Computed values

According to r2SCAN meta-GGA, (111) cleavage through a layer of substitutional La on Rh sites in metallic rhodium (space group Fm3̄m) (4.0 La per nm² or 1 per 4 primitive cells of the plane, neutral cell, cut between atomic planes 2.19 Å apart) (remark: r2SCAN probably overstates the clean faces' magnetism) has a traction (at a rigid opening of 2.2 Å) of 4.64 GPa.
According to r2SCAN meta-GGA, cleavage fracture on (110) planes in titanium monoaluminide (space group P4/mmm) (L10 structure, cut between atomic planes 1.41 Å apart, with Al outermost on one side and Ti on the other) (remark: r2SCAN probably overstates the clean faces' magnetism) has a traction (at a rigid opening of 1.05 Å) of 21.8 GPa, a traction (at a rigid opening of 1.4 Å) of 17.6 GPa, a traction (at a rigid opening of 1.9 Å) of 11.9 GPa, a traction (at a rigid opening of 2.6 Å) of 4.56 GPa and a traction (at a rigid opening of 3.6 Å) of 1.23 GPa.
At the r2SCAN meta-GGA level, cleavage on the (10-10) plane of Re (space group P63/mmc) (cut between atomic planes 1.59 Å apart) (remark: in r2SCAN the structure is unstable, or nearly so, even before it's strained) shows a traction (at a rigid opening of 0.15 Å) of 26.7 GPa, a traction (at a rigid opening of 0.3 Å) of 39.3 GPa, a traction (at a rigid opening of 0.45 Å) of 42.0 GPa, a traction (at a rigid opening of 0.5 Å) of 42.0 GPa, a traction (at a rigid opening of 0.6 Å) of 41.6 GPa and a traction (at a rigid opening of 0.8 Å) of 37.3 GPa.
According to r2SCAN meta-GGA, (111) cleavage through a layer of substitutional Ag on Ir sites in iridium (space group Fm3̄m) (3.91 Ag per nm² or 1 per 4 primitive cells of the plane, neutral cell, cut between atomic planes 2.22 Å apart) has a traction (at a rigid opening of 0.25 Å) of 31.9 GPa, a traction (at a rigid opening of 0.45 Å) of 36.9 GPa, a traction (at a rigid opening of 0.65 Å) of 34.1 GPa, a traction (at a rigid opening of 0.9 Å) of 27.0 GPa, a traction (at a rigid opening of 1.4 Å) of 13.9 GPa and a traction (at a rigid opening of 2.2 Å) of 4.20 GPa.
At the r2SCAN meta-GGA level, cleavage on the (100) plane of AlSb (space group F-43m) (cut between atomic planes 1.54 Å apart, with Al outermost on one side and Sb on the other) shows a traction (at a rigid opening of 0.15 Å) of 6.52 GPa, a traction (at a rigid opening of 0.3 Å) of 11.9 GPa, a traction (at a rigid opening of 0.45 Å) of 16.0 GPa, a traction (at a rigid opening of 0.6 Å) of 18.8 GPa, a traction (at a rigid opening of 0.8 Å) of 20.7 GPa and a traction (at a rigid opening of 1.05 Å) of 18.7 GPa.
According to r2SCAN meta-GGA, cleavage fracture on (100) planes in calcia (space group Fm3̄m) (cut between atomic planes 2.40 Å apart, with Ca and O outermost on both sides) has a traction (at a rigid opening of 0.15 Å) of 8.54 GPa, a traction (at a rigid opening of 0.3 Å) of 11.8 GPa, a traction (at a rigid opening of 0.45 Å) of 12.5 GPa, a traction (at a rigid opening of 0.6 Å) of 11.9 GPa, a traction (at a rigid opening of 0.8 Å) of 10.2 GPa and a traction (at a rigid opening of 1.05 Å) of 7.75 GPa.
According to r2SCAN meta-GGA, cleavage on the (111) plane of CoAl (space group Pm-3m) (cut between atomic planes 0.81 Å apart, with Al outermost on one side and Co on the other) (remark: alternating moments, which are left out, would lower it) has a traction (at a rigid opening of 1.4 Å) of 24.3 GPa, a traction (at a rigid opening of 1.9 Å) of 14.4 GPa and a traction (at a rigid opening of 3.6 Å) of 1.75 GPa.
According to r2SCAN meta-GGA, cleavage fracture on (101̄0) planes in hafnium diboride (space group P6/mmm) (AlB2-type structure, cut between atomic planes 0.91 Å apart, with Hf outermost on one side and B on the other) (remark: r2SCAN probably overstates the clean faces' magnetism) has a traction (at a rigid opening of 0.15 Å) of 32.3 GPa, a traction (at a rigid opening of 0.3 Å) of 49.8 GPa, a traction (at a rigid opening of 0.45 Å) of 57.5 GPa, a traction (at a rigid opening of 0.56 Å) of 58.9 GPa, a traction (at a rigid opening of 0.6 Å) of 58.7 GPa and a traction (at a rigid opening of 0.8 Å) of 54.3 GPa.
According to r2SCAN meta-GGA, (101̄0) cleavage through a layer of substitutional Si on Ta sites in tantalum mononitride (space group P6̄m2) (WC-type structure, 2.95 Si per nm² or 1 per 4 primitive cells of the plane, neutral cell, cut between atomic planes 1.70 Å apart, with N outermost on one side and Ta on the other) (remark: r2SCAN probably overstates the clean faces' magnetism) has a traction (at a rigid opening of 0.25 Å) of 38.7 GPa, a traction (at a rigid opening of 0.45 Å) of 44.7 GPa, a traction (at a rigid opening of 0.65 Å) of 40.9 GPa, a traction (at a rigid opening of 0.9 Å) of 32.7 GPa, a traction (at a rigid opening of 1.4 Å) of 11.2 GPa and a traction (at a rigid opening of 2.2 Å) of 3.76 GPa.